Simulation summary

pristine W(110), Hf(NO3)4 adsorbed on a full inhibitor layer of aniline (bound by aniline → C6H6N* + ½ H2; 2.7 per nm²), 1.48 nm² cell
functional: rev-vdW-DF2//r2SCAN+rVV10
remark: not checked against measurements; the adsorbed precursor is ionized, so this holds only at about one per cell
E_ads of the molecule (negative = bound): -1.12 eV

clean TiN(100) surface, bis(ethylcyclopentadienyl)ruthenium adsorbed on a full inhibitor layer of 1,3-diisopropylimidazol-2-ylidene (bound by IiPr → C9H15N2* + ½ H2; 1.7 per nm²), less one molecule per cell,, 1.78 nm² cell
functional: rev-vdW-DF2//r2SCAN+rVV10
remark: not checked against measurements; its electronic state is in doubt
E_ads of the molecule (negative = bound): -0.98 eV

a-SiO2 (4.1 OH/nm²), MoCl5 adsorbed on a full inhibitor layer of (dimethylamino)dimethyl(3,3,3-trifluoropropyl)silane (bound by SiMe2(C2H4CF3)(NMe2) + H* → SiC5H10F3* + C2H7N; 2.1 per nm²), 1.45 nm² cell
functional: optB88-vdW//r2SCAN+rVV10
remark: not checked against measurements; one patch of a glass that a learned potential made; the slab has a lower form
E_ads of the molecule (negative = bound): -0.81 eV

pristine Cu(111), tetrakis(dimethylamido)hafnium adsorbed on a full inhibitor layer of octylphosphonic acid (bound by OctPO3H2 → PC8H18O3* + ½ H2; 5.4 per nm²), 1.48 nm² cell
functional: optB88-vdW//r2SCAN+rVV10
remark: not checked against measurements
E_ads of the molecule (negative = bound): -0.75 eV